When pyrochlore Y2Mn2O7 (gap: HSE06, wavelength: 288, period: 100, width: 30, height: 150) is calculated with Meep, on r2SCAN with the gap of HSE06, the 288 nm extinction ratio as a wire-grid polarizer is 30.4 dB and the transmission of the wire grid at 288 nm is 54 %.